DFT results

formula  system  functional  remark  charge state with the lowest formation energy at every Fermi level in the In₀.₅Ga₀.₅As gap [e]
an O vacancy with added 2 H near the interface of Al2O3 on As-terminated In0.5Ga0.5As(001)  1.0 Å into the amorphous Al2O3 from interface 1, the upper As-terminated (001) face of In0.5Ga0.5As against Al2O3  HSE06 hybrid DFT  one site in one model; shallow levels aren't counted; includes a wider rearrangement of the stack  0.00